Calculated properties

At the r²SCAN level, monoclinic InTi5S8 (indium titanium sulfide) (space group C2/m) shows a Pugh's ductility index (B/G) of 1.62, a vl of 5.48 km s⁻¹, a speed of sound (transverse waves) of 3.19 km s⁻¹, a mean acoustic wave velocity of 3.54 km s⁻¹, a characteristic Debye temperature Θ of 396 K and a minimum phonon thermal conductivity of 0.93 W/m-K.